Calculated properties

Task: estimate the PET-MAD-S 1.6 (machine-learned potential) result for PbGe₈C [Cm].
Answer: cell volume per atom 22.3 Å3/atom

Task: estimate the hybrid DFT (HSE06) result for a neutral Ca vacancy in BaCaGa2Si2 [P63/mmc] (36-atom cell).
Answer: average DOS within approximately ±0.4 eV of the Fermi level 0.291 states/eV per atom